Calculated properties

formula, case, theory, remark, result
the aqueous reaction SiF(NH2)3 + H3PO4 → NH3 + SiF(NH2)2(OP(O)(OH)2), "undissociated molecules at 1 mol/L in pure water, no explicit solvent", DLPNO-CCSD(T)/CBS//B3LYP-D4 plus ωB97M-V/SMD solvation, checked against only a few measurements, reaction free energy at 25 °C -50.5 kJ mol⁻¹
amorphous HfO2 with 6.7 OH per nm², "reaction O-H* + HfCl4 → O-HfCl3* + HCl at a full inhibitor layer of HCOOH (bound by HCOOH + OH* → CHO2* + H2O; 6.7 per nm²), less one molecule per cell,, 1.19 nm² cell, gas at 10 Pa", transition-state theory on optB88-vdW//r²SCAN+rVV10, "not checked against measurements; from a constrained structure, not a true saddle; one patch of a glass that a learned potential made; other bonds change too; with estimated vibrations", "log₁₀ of the net reaction rate per surface site (s⁻¹) at 150 °C, side reactions ignored -14.3; log₁₀ of the net reaction rate per surface site (s⁻¹) at 250 °C, side reactions ignored -11.0; log₁₀ of the net reaction rate per surface site (s⁻¹) at 350 °C, side reactions ignored -9.4"
clean C54-TiSi2(001) surface, "HfCl4 adsorbed on a full inhibitor layer of acetic acid (bound by AcOH → C2H3O2* + H*; 3.2 per nm²), slab cell with a surface area of 1.57 nm²", r²SCAN+rVV10, the slab has a lower form, closest approach of the molecule's Hf to any inhibitor O atom 2.09 Å; h(Hf) of the precursor above the uppermost heavy atom of the unperturbed layer -0.6 Å; net Bader charge of the adsorbed molecule -0.16 e
sinoite (disilicon dinitride oxide), "Va_{N}-F_{O} pair, charge +1, spin 1/2, about C1 symmetry, nucleus: N with 3 Si at 1.70 to 1.71 Å, 1.7 Å from the atom with the most spin", DD-PBE0 on HSE06 geometries, this charge is never the stable one, isotropic part of the nitrogen-14 hyperfine tensor 18.5 MHz; axial part b of the ¹⁴N hyperfine interaction (A∥ = a_iso + 2b) 2.22 MHz; quadrupolar coupling constant C_Q for nitrogen-14 -2.28 MHz; Voronoi atomic spin population ρ 0.044 electrons